MgSb₄ in No. 14 / PET-MAD-S 1.6 (machine-learned potential) (remark: without LO-TO splitting) / top optical phonon: 240 cm⁻¹
C₁₀H₁₂As₂ in No. 2 / rVV10 (remark: without LO-TO splitting) / top optical phonon: 3098 cm⁻¹
W₄IrRhAl₆ in No. 164 / PET-OMAD-S (machine-learned potential) (remark: without LO-TO splitting) / top optical phonon: 585 cm⁻¹
MgCdZn₄Se₆ in No. 156 / SevenNet-l3i5 (machine-learned potential) (remark: without LO-TO splitting) / top optical phonon: 294 cm⁻¹
KIrTe₂ in No. 164 / SevenNet-0 (machine-learned potential) (remark: without LO-TO splitting) / top optical phonon: 137 cm⁻¹
La₂Ag₂ZnCd in No. 164 / MACE-MPA-0 (machine-learned potential) (remark: without LO-TO splitting) / top optical phonon: 131 cm⁻¹
ErNiAs in F-43m / N12 (remark: without LO-TO splitting) / top optical phonon: 176 cm⁻¹
Au2CdSiS3Se in Cm / PBEsol (remark: without LO-TO splitting) / top optical phonon: 482 cm⁻¹
SrMg2Ag2 in I4/mmm / PET-OMat-S (machine-learned potential) (remark: without LO-TO splitting) / top optical phonon: 227 cm⁻¹
Rb₂CdTiO₄ in No. 82 / PBEsol (remark: without LO-TO splitting) / top optical phonon: 756 cm⁻¹
CdCuGe₂P₃As in No. 1 / MACE-MPA-0 (machine-learned potential) (remark: without LO-TO splitting) / top optical phonon: 327 cm⁻¹
FeCoSe3 in Cmc21 / SevenNet-l3i5 (machine-learned potential) (remark: without LO-TO splitting) / top optical phonon: 306 cm⁻¹
LiYbMn₂P₂ in No. 164 / PET-OMat-S (machine-learned potential) (remark: not the ground state; without LO-TO splitting) / top optical phonon: 535 cm⁻¹
PbGe11 in C222 / GFN1-xTB (tight binding) (remark: without LO-TO splitting) / top optical phonon: 219 cm⁻¹
Ta₂Ir₅RuGe₄ in No. 139 / MACE-MPA-0 (machine-learned potential) (remark: without LO-TO splitting) / top optical phonon: 202 cm⁻¹
TiPtRu₂ in No. 11 / PET-OMat-S (machine-learned potential) (remark: without LO-TO splitting) / top optical phonon: 238 cm⁻¹
WIr₂Co in No. 40 / PBEsol (remark: without LO-TO splitting) / top optical phonon: 234 cm⁻¹
In₂AlAs₃ in No. 139 / HSE06 (remark: without LO-TO splitting) / top optical phonon: 233 cm⁻¹
Zr₂Pd₂InBi in No. 122 / PBEsol (remark: without LO-TO splitting) / top optical phonon: 201 cm⁻¹
CaAg₂SnS₄ in No. 23 / PET-OMAD-S (machine-learned potential) (remark: doubtful: it relaxed to a cell whose proportions differ from the given one's by over 8%; without LO-TO splitting) / top optical phonon: 342 cm⁻¹
Ba₂CaAu in No. 59 / PET-OMAD-S (machine-learned potential) (remark: without LO-TO splitting) / top optical phonon: 152 cm⁻¹
C₂₆H₁₀N₄ in No. 2, P = 2 GPa / r2SCAN+D3(BJ) (remark: without LO-TO splitting) / top optical phonon: 3225 cm⁻¹
Ta3RhFe2Al3 in P-62m / MACE-MPA-0 (machine-learned potential) (remark: without LO-TO splitting) / top optical phonon: 330 cm⁻¹
Au₂Zn₃Ga₃ in No. 155 / PET-OMAD-S (machine-learned potential) (remark: without LO-TO splitting) / top optical phonon: 257 cm⁻¹